Calculated properties

## NpHg2KBr8 (space group P-1)
r2SCAN+rVV10 results
interlayer distance in the bulk crystal: 6.28 Å
shortest interatomic distance between layers: 3.15 Å

## Sr2CaP2 (space group Ibam), O on P's site
r2SCAN+rVV10 with HSE06 band edges results
zero-phonon transition energy for hole capture by the q = 0 defect: 1.08 eV
lattice reorganization energy λ (h⁺ capture, initial q = 0): 0.49 eV
mean phonon energy ħω for hole capture at q = 0: 25 meV
Huang–Rhys factor (lower bound) for hole capture in the 0 charge state: 19.5
classical energy barrier for hole capture by multiphonon emission at charge 0: 0.17 eV
luminescence band maximum for radiative capture of a hole by the defect with charge 0: 0.58 eV

## Mg2GaPN4 (space group Pmn21), neutral P vacancy, P-rich
r2SCAN results
formation energy before geometry optimization: 13.85 eV
change in total magnetization: 1 μB

## Nb2Se9 (space group P-1), F_{Se}, 2i site at (0.23, 0.43, 0.09)
r2SCAN+rVV10 with HSE06 band edges results
remark: further charges may be stable
full width at half maximum of the emission band at 300 K for electron capture at charge 0: 0.26 eV

## omeiite (OsAs2) (space group Pnnm), (010) surface, ending in As over Os, from the bulk band edges
HSE06 results
electron affinity: 4.6 eV

## Ba3Te4O11 (010) (space group P-1), Ba-terminated, with O beneath
r2SCAN results
half the trace of the surface stress tensor (tensile positive): -0.2 N/m

## Y3ScO6 (space group Cmc21), Zr on Y's site, site 8b at 0.2 0.39 0.05
r2SCAN with HSE06 band edges results
no. of unpaired electrons for defect charge +1: 0.00
no. of unpaired electrons for defect charge 0: 1
no. of unpaired electrons for defect charge -1: 0.00

## Hf2N2S (001) (space group Immm), terminated by half a plane of S, with Hf beneath, from the bulk band edges
r2SCAN results
electron affinity: 4.0 eV

## CuRb2Br2Cl2 (110) (space group Cmce), terminated by half a plane of Cl, with half a plane of Br, half a plane of Rb, half a plane of Cu, half a plane of Rb, half a plane of Br, half a plane of Cl and Cl beneath, from the bulk band edges
HSE06 results
electron affinity: 4.8 eV

## TeSe5 (space group C2), O_{Se}, 4c position, (x, y, z) = (0.11, 0.62, 0.82)
r2SCAN+rVV10 with HSE06 band edges results
trap level E_t − E_v (0/−2): 0.82 eV
trap depth E_c − E_t (0/−2): 0.56 eV

## barium metasilicate (BaSiO3) (space group C2/c), (10-1) surface plane, O-terminated, with Ba beneath
r2SCAN results
outward displacement of the outermost O atoms relative to the slab centre: -0.12 Å

## wurtz-stannite ZnAg2SiS4, Yb_{Ag}, under the most favorable growth conditions for the defect
r2SCAN with HSE06 band edges results
remark: further charges may be stable
defect formation energy with E_F halfway between the VBM and CBM: 1.55 eV